Calculations on C on N's site in h-BN [P63/mmc] (at the measured lattice, charge 0, spin 1/2, about D3h symmetry, nucleus: B with 3 N at 1.44 to 1.46 Å, 2.9 Å from the atom with the most spin, mean of 3 alike) with HSE06 (remark: in a test radical the isotropic part was over 25% off the all-electron value) yield a principal ¹¹B hyperfine coupling constant of smallest magnitude of -0.70 MHz, a ¹¹B principal hyperfine component A_2 (intermediate in magnitude) of -0.90 MHz, a boron-11 HFC principal value (largest in magnitude) of -2.35 MHz and a core-polarization correction to the ¹¹B Fermi-contact hyperfine coupling of -0.93 MHz.